DFT results

Within DFT-HSE06, Nb on Hf's site next to Sn on Hf's site in monoclinic HfO2 [P21/c] (charge 0, spin 1/2, about C1 symmetry, nucleus: Hf with 7 O at 2.05 to 2.25 Å, 3.4 Å from the atom with the most spin) (remark: hardly checked against measurements for such a metal; the isotropic part lacks core polarization) is found to have a principal ¹⁷⁷Hf hyperfine value (smallest in size) of 7.15 MHz, a principal ¹⁷⁷Hf hyperfine value (middle in size) of 7.99 MHz and a principal ¹⁷⁷Hf hyperfine value (largest in size) of 9.20 MHz.